Task: estimate the r2SCAN+rVV10 result for Nb₅O₆Sb (I4/mmm, No. 139).
Answer: V/N 13.1 Å³/atom

Task: estimate the PBEsol+D3(BJ) result for the neutral Liᵢ defect in beta-Cl₂Mg (P3̄m1, No. 164) ((0001) biaxial strain ε = +1%, 27-atom cell, Mg-rich limit) (remark: doubtful: it includes the strain energy of another functional's geometry).
Answer: defect formation enthalpy ΔHf 1.20 eV

Task: estimate the DFT (r2SCAN) result for Lu substituting for Y in YGe3 (C2/c) (1 in 8).
Answer: average DOS within approximately ±0.4 eV of the Fermi level 0.307 states/eV per atom

Q: What does DFT (r2SCAN) give for AsGa₂In₂P₃ (Cmm2, No. 35)?
A: The incompressibility is 73 GPa.

Task: estimate the DFT (PBEsol) result for NbO₄Zr (P4̄m2, No. 115).
Answer: lattice parameter a 3.558 angstrom and c-axis lattice parameter 5.059 angstrom

Q: What does SevenNet-0 (machine-learned potential) give for B₂InMn₂ (Cmmm, No. 65)?
A: The V/N is 10.5 Å³/atom.

Q: What does DFT (PBEsol) give for Ge3Sn (Pmn21)?
A: The average DOS within approximately ±0.4 eV of the Fermi level is 0.090 states/eV per atom.

Q: What does CHGNet 0.3.0 (machine-learned potential) give for AlTb₃ (Pm3̄m, No. 221)?
A: The V/N is 27.4 Å³/atom.